cubic Li₂PdIn (210) (space group F4̄3m) | r2SCAN+rVV10 | specific surface energy: 1.10 J/m²
rhombohedral Pb₃SnTe₄ (space group R3̄m) | HSE | calculated lowest direct bandgap: 0.89 eV | calculated energy gap including spin-orbit interaction: 0.12 eV
tetragonal DyIr₂Si₂ (space group P4/nmm) | r²SCAN | E_form: -1.15 eV/atom
monoclinic Ba₂Zn₂Ge₃ (space group C2/m) | r²SCAN | calculated density: 5.49 g/cm³ | decomposition energy ΔEd (compound minus competing phases): 155 meV/atom | cohesive energy per atom: 3.07 eV/atom | DOS at the Fermi level: 0.36 per eV per atom